## (10-10)-oriented hexagonal WAlCN surface in P6_3mc
r²SCAN results
work function: 4.1 eV

## Er2Pt9Ga3 in Cmcm, (100) surface
r²SCAN results
work function: 4.5 eV

## Pt2Zn in Pmma, (100) surface
r²SCAN results
work function: 5.0 eV

## (111)-oriented cubic Fe3Si surface in Pm-3m
r²SCAN results
work function: 4.8 eV

## (110)-oriented orthorhombic Ni2GaSi3 surface in C222_1, no spin
r²SCAN results
work function: 4.8 eV

## (10-17)-oriented rhombohedral La2SbS surface in R-3m
r2SCAN+rVV10 results
work function: 3.0 eV

## (0001)-oriented rhombohedral Cs2Pt3 surface in R-3m
r²SCAN results
work function: 1.2 eV

## (211)-oriented cubic YScCu2 surface in Fm-3m
r²SCAN results
work function: 3.3 eV

## (201)-oriented monoclinic V3Si5As surface in C2
r2SCAN+rVV10 results
work function: 4.5 eV

## (21-30)-oriented hexagonal La3CSb surface in P6_3/mmc
r²SCAN results
work function: 2.9 eV

## (013)-oriented orthorhombic Y2ThNi2 surface in Immm, no spin
r²SCAN results
work function: 3.2 eV

## (100)-oriented tetragonal Nb2CoOsSn2 surface in I-42d, no spin
PBEsol results
work function: 4.0 eV